First-principles data

rhombohedral WCrF6 in R-3, (11-20) surface, F termination above F and F, from the bulk band edges
functional: HSE
electron affinity: 3.9 eV

triclinic Sr3Ge2B6O16 in P-1, (010) surface, Sr termination above O, from the bulk band edges
functional: r²SCAN
electron affinity: 0.6 eV

tetragonal ordered Mg0.5Cd0.5S in P-4m2, (100) surface, MgS termination above CdS, from the bulk band edges
functional: r²SCAN
electron affinity: 3.7 eV

monoclinic Ba2Sb2O2Se3 in C2/m, (31-1) surface, O termination above Se, from the bulk band edges
functional: HSE
electron affinity: 2.7 eV

monoclinic silver(I) phosphate in C2/c, (11-1) surface, a half layer of Ag termination above O, from the bulk band edges
functional: r²SCAN
electron affinity: 5.0 eV

orthorhombic NiC6N2H4Br2 in Pmc21, (010) surface, H (out of HBr) termination above C (out of 3 C), H, H, 2 C (out of 3 C), Br (out of HBr) and CN, from the bulk band edges
functional: HSE
electron affinity: 2.4 eV

Ge2TeSe in Pmc21, (110) surface, ending in Ge2TeSe over Ge2TeSe, from the bulk band edges
functional: HSE
electron affinity: 3.9 eV

tetragonal ordered BaZr0.125Ti0.875O3 in I4mm, (100) surface, ZrTi7O16 termination above Ba8O8, from the bulk band edges
functional: HSE
electron affinity: 3.9 eV

thortveitite-type Mg2As2O7 in C2/m, (110) surface, ending in 2 O over Mg, from the bulk band edges
functional: r²SCAN
electron affinity: 3.8 eV

cubic scandium(III) fluoride, (100) surface, a half layer of F termination above ScF2, from the bulk band edges
functional: HSE
electron affinity: 3.4 eV

monoclinic Li2SeO4·H2O in P21, (001) surface, H termination above O, from the bulk band edges
functional: HSE
electron affinity: 2.3 eV

tetragonal ordered In0.5Al0.5Sb in P-4m2, (001) surface, a half layer of In termination above Sb, from the bulk band edges
functional: r2SCAN+rVV10
electron affinity: 3.6 eV

triclinic C12H10Cl3N2Sb in P-1, (001) surface, Cl termination above 5 H, from the bulk band edges
functional: r2SCAN+rVV10
electron affinity: 4.0 eV

cubic ordered Mg0.75Cd0.25S in P-43m, (210) surface, a half layer of Mg termination above 2 S, from the bulk band edges
functional: r²SCAN
electron affinity: 3.3 eV

CoTiWO6 in P-31c, (2-1-14) surface, ending in half a plane of O over O, half a plane of O and CoTiW, from the bulk band edges
functional: r2SCAN+U
electron affinity: 5.2 eV

rhombohedral Ni4MgO8 in R-3m, (01-12) surface, 2 O termination above MgNi2, from the bulk band edges
functional: r2SCAN+U
electron affinity: 6.1 eV

monoclinic MoSi2O6 in C2/c, (11-1) surface, O termination above Si, from the bulk band edges
functional: HSE
electron affinity: 5.7 eV

Sr2GaSbO6 in Fm-3m, (100) surface, ending in Sr2O2 over GaSbO4, from the bulk band edges
functional: r²SCAN
electron affinity: 2.4 eV

tetragonal BiSr4PO in I4mm, (100) surface, BiSr4PO termination above BiSr4PO, from the bulk band edges
functional: r2SCAN+rVV10
electron affinity: 2.1 eV

monoclinic ordered Cd0.5Zn0.5Te0.5Se0.5 in Cc, (20-1) surface, CdSe termination above ZnTe, from the bulk band edges
functional: HSE
electron affinity: 4.1 eV

trigonal CuLuS2 in P3m1, (10-12) surface, S termination above Lu, from the bulk band edges
functional: r²SCAN
electron affinity: 3.3 eV

Cu3VTe3S in R3m, (10-11) surface, ending in half a plane of Cu over Te, from the bulk band edges
functional: HSE
electron affinity: 3.5 eV

tetragonal Ga2TeSe4 in I4/m, (110) surface, a half layer of Te termination above Se, from the bulk band edges
functional: r2SCAN+rVV10
electron affinity: 3.6 eV

La3FeSiS7 in P63, (10-10) surface, ending in half a plane of Fe over S, from the bulk band edges
functional: r²SCAN
electron affinity: 3.2 eV